Crystal & Symmetry & Theory & Conduction-band effective mass [m_e] \\
\hline
BiAs$_3$S$_6$ & P2$_1$/m & r2SCAN+rVV10 & 0.42 \\
FrLiCdSe2 & I-4m2 & r2SCAN+rVV10 & 0.20 \\
Ag2SnTeSe2 & Cmc21 & r2SCAN+rVV10 & 0.06 \\
PmNaS$_2$ & R$\bar{3}$m & r2SCAN & 0.55 \\
WYbN$_3$ & C2/c & r2SCAN & 20.00 \\
SrFe(AsO4)2 & C2/m & r2SCAN+U & 13.00 \\
Cs$_2$OHAt & P2$_1$/m & r2SCAN+rVV10 & 0.34 \\
ScCuSrTe$_2$S & Cmcm & r2SCAN & 0.52 \\
KBa2ReN4 & P21 & r2SCAN & 1.30 \\
C$_4$H$_7$NO$_5$ & P2$_1$2$_1$2$_1$ & r2SCAN+rVV10 & 7.00 \\
SnP2N4 & Cmm2 & r2SCAN & 2.00 \\
UPb$_2$Tl$_3$S$_6$ & C2/m & r2SCAN+rVV10 & 6.40 \\